| compound | case | functional | remark | ⁶⁷Zn C_Q [MHz] |
|---|---|---|---|---|
| amorphous InGaZnO4 (cooled at 3 K/ps) | Zn atom (bonded to 4 O; 3.92 Å from the defect) at an O vacancy holding one H (charge -1; as H on metal; the missing O was bonded to 2 In and 1 Ga; nearest metals Ga at 1.7 Å, In at 1.8 Å, In at 2.2 Å, Ga at 3.3 Å and Zn at 3.5 Å) | LAK on r²SCAN geometries | such values missed their lab check; a learned potential made the glass; it may ionize in a larger cell; metals trap two of the electrons, and in HSE06 such forms are almost never as stable as charge +1 | -24.3 |
| amorphous oxide of In and Zn in the atomic ratio 1:3 | Zn atom (bonded to 4 O; 3.83 Å from the defect) at an O vacancy holding one H (charge -1; as H on metal; the missing O was bonded to 1 In and 3 Zn; nearest metals Zn at 1.5 Å, Zn at 1.8 Å, In at 2.0 Å, Zn at 2.5 Å and Zn at 3.1 Å) | LAK on r²SCAN geometries | such values missed their lab check; a learned potential made the glass; it may ionize in a larger cell; metals trap two of the electrons, and in HSE06 such forms are almost never as stable as charge +1 | 15.2 |
| non-crystalline In–Ga–Zn oxide with [In]:[Ga]:[Zn] = 1:3:2 | Zn atom (bonded to 4 O; 3.03 Å from the defect) at interstitial H (charge +1; as a hydroxyl; nearest metals Zn at 2.5 Å, In at 2.7 Å, Zn at 2.8 Å, Ga at 3.0 Å and Zn at 3.0 Å) | LAK on r²SCAN geometries | such values missed their lab check; a learned potential made the glass | 19.3 |
| amorphous In-Ga-Zn oxide (In:Ga:Zn = 3:1:2) | Zn atom (bonded to 6 O at 2.05 to 2.42 Å), defect-free, quenched sample 6 | HSE06 on r²SCAN geometries | such values missed their lab check; a learned potential made the glass | 12.8 |
| amorphous oxide of Ga and Zn in the atomic ratio 1:5 | Zn atom (bonded to 4 O; 3.88 Å from the defect) (the lower in coupling of 2 such) at an O vacancy holding one H (charge -1; as H on metal; the missing O was bonded to 4 Zn; nearest metals Zn at 1.8 Å, Zn at 1.8 Å, Zn at 2.2 Å, Zn at 2.7 Å and Zn at 3.3 Å) | HSE06 on r²SCAN geometries | such values missed their lab check; a learned potential made the glass; metals trap two of the electrons, and in HSE06 such forms are almost never as stable as charge +1 | -14.6 |
| non-crystalline In–Ga–Zn oxide with [In]:[Ga]:[Zn] = 1:3:6 | Zn atom (bonded to 4 O; to 5 O without the defect; 2.51 Å from the defect) at an O vacancy holding one H (charge +1; as H on metal; the missing O was bonded to 2 Ga and 2 Zn; nearest metals Ga at 1.8 Å, Ga at 2.3 Å, Zn at 2.3 Å, Zn at 2.5 Å and Zn at 3.2 Å) | HSE06 on r²SCAN geometries | such values missed their lab check; a learned potential made the glass | 30.8 |